Simulation summary

Within DFT-HSE06, interstitial Fe inside the layer in free-standing monolayer 2H-WS2 (remark: the same atoms are lower as another defect; a hybrid suits the metal reservoir poorly; not checked against measurements) is found to have an E^f[D^0] with bcc Fe as the Fe reservoir of 6.64 eV.

C on B's site beside C on N's site in free-standing monolayer h-BN was studied in rev-vdW-DF2 (remark: a lower bound, as the guest's own compounds aren't counted; not checked against measurements), where its neutral-defect formation energy (boron-rich, C from graphite) equals 2.13 eV and its neutral-defect formation energy (nitrogen-rich, C from graphite) equals 2.13 eV.